Compound; Space group; Theory; Calculated energy gap [eV]
Mg2CdZnTe4; P-4m2; r2SCAN meta-GGA; 2.0